First-principles data

crystal & space group & system & theory & remark & result \\
\hline
Mn4AlSnGe & Cm & - & r2SCAN meta-GGA & - & formation energy -0.10 eV/atom \\
Li$_2$MnSiO$_4$(O$_2$) & P2$_1$/m & - & r2SCAN meta-GGA & - & volume 9.3 Å³/atom \\
Li$_4$Tl$_2$BiSb & P6$_3$/mmc & start: HSE06 & G₀W₀@HSE06 with spin-orbit coupling & - & margin of the class by G0W0 0.42 eV; inversion energy by G0W0 (negative if inverted) -0.42 eV; lasting inversion energy by G0W0 -0.42 eV \\
Ba2Mn2Be2As2Te3 & I-4m2 & - & r2SCAN+rVV10 & - & density 5.60 g/cm³; energy above competing phases 84 meV/atom; cohesive energy 3.92 eV/atom \\
BeB9O13(OH)3 & P1 & - & HSE06 hybrid DFT & - & calculated least direct gap 9.54 eV \\
PtAlNbO6 & P42nm & - & r2SCAN meta-GGA & - & formation energy -2.23 eV/atom \\
MnGa$_3$O$_6$ & C2/m & - & r2SCAN+U & - & largest atomic moment 3.44 μB; magnetisation 0.00 T; lead of parallel spins over the best other order -24 meV per magnetic atom \\
Ca$_{10}$Cr$_6$BO$_{26}$ & P$\bar{1}$ & - & r2SCAN meta-GGA & - & volume 13.1 Å³/atom \\
Pt$_2$Os$_3$O$_7$ & Pnma & - & r2SCAN meta-GGA & - & density 12.85 g/cm³; energy above competing phases 111 meV/atom; cohesive energy 5.42 eV/atom; states at Fermi level 0.47 per eV per atom \\
orthorhombic lanthanum copper oxide & - & - & the RPA on the spins' coupling (on r2SCAN+U's orbitals) & - & lead of parallel spins by the RPA -196 meV per magnetic atom; coupling across one anion by the RPA -49.1 meV \\
Ir$_2$WO$_6$(12$\bar{3}$1) surface & P321 & - & r2SCAN meta-GGA & may be polar & surface energy 1.86 J/m2 \\
CuGaSi$_2$ & P3m1 & - & r2SCAN meta-GGA & - & volume 17.6 Å³/atom \\
NiHfSe$_4$ & P$\bar{3}$m1 & - & r2SCAN+rVV10 & - & formation energy -0.92 eV/atom \\
Al(NO3)2F & C2/c & - & r2SCAN+rVV10 & - & volume 11.2 Å³/atom \\
InSiPS$_2$ & P222 & - & r2SCAN+rVV10 & - & formation energy -0.57 eV/atom \\
dinickel trisulfide & Pmn2$_1$ & - & r2SCAN+rVV10 & - & magnetic moment 0.00 μB/atom \\